Q: What does r²SCAN with HSE06 band edges give for In vacancy in InAlN2 in Pmc21 (in equilibrium with the phases into which the crystal would decompose)?
A: The formation energy ΔEf with the Fermi level at the center of the bandgap is 5.99 eV.